Task: estimate the r2SCAN result for FePd7 (space group I4/mmm).
Answer: calculated density 11.31 g/cm^3, energy relative to the most stable decomposition products 5 meV/atom, atomisation energy per atom 4.27 eV atom⁻¹ and D(E_F) 0.73 per eV per atom

Task: estimate the HSE06 result for Hg2Mo2O7 (space group No. 2).
Answer: theoretical min. direct gap 3.03 eV

Q: What does r²SCAN+rVV10 give for VTe4 (space group No. 124)?
A: The largest local moment is 1.83 Bohr magnetons, the magnetic polarization J is 0.00 T and the magnetic energy difference ΔE = E_other − E_FM (lowest-energy other order) is -58 meV per magnetic atom.

Q: What does r2SCAN give for Ca2AuSi2 (space group C2/m)?
A: The formation energy from the elements is -0.69 eV atom⁻¹.

Task: estimate the r2SCAN result for Zr3TaGa2N2 (space group No. 156).
Answer: volume 15.5 Å^3/atom

Q: What does HSE06 fit to orders give for Ni2O(SO4) (space group No. 141) (transition: Néel)?
A: The θ_CW (HSE06, fit to magnetic configurations) is 11 K.

Task: estimate the r2SCAN result for GdCoGa2 (space group No. 63).
Answer: bulk modulus B 91 GPa

Q: What does r²SCAN+rVV10 give for Ir3Te8 (space group No. 148)?
A: The volume is 24.5 Å^3/atom.

Task: estimate the r²SCAN+U result for Fe7O8 (space group No. 2).
Answer: E(trial's own order) − E(lowest order found, collinear or not) 1.5 meV per magnetic atom, energy gain of noncollinear order at fixed geometry 0.0 meV per magnetic atom, E(lowest collinear) − E(noncollinear) 0.0 meV per magnetic atom, E(lowest coplanar or collinear) − E(noncoplanar) 0.0 meV per magnetic atom, E_FM − E_min (minimum over collinear and non-collinear orders) 43 meV per magnetic atom and magnetisation μ₀M with spins free to rotate 0.00 T

Task: estimate the r²SCAN+U+rVV10 result for VO(OH)2 (space group C2/c).
Answer: calculated density 3.35 g/cm^3 and energy relative to the most stable decomposition products -3 meV/atom
Measurements on it find a density of 3.24 g/cm³ (duttonite).

Q: What does r2SCAN give for the (130) surface of Tb2Rh3Ga5 (space group Ibam)?
A: The γ_surf is 1.56 J/m2.

Q: What does r2SCAN give for a (010)-oriented surface of HoVB4 (space group No. 55)?
A: The γ_surf is 2.93 J/m2.